Calculated properties

Formula, Symmetry, Case, Method, Remark, Result
BiSeBr, -, "neutral Br vacancy in a sheet, 36-atom cell", r²SCAN+rVV10, -, net spin moment of the cell 1 μB
antifluorite Mg2Ge, Fm-3m, "P substituting for Mg, 1 in 16", HSE12s, doubtful, net spin moment of the cell 0.250 μB; largest spin moment on one atom 0.004 μB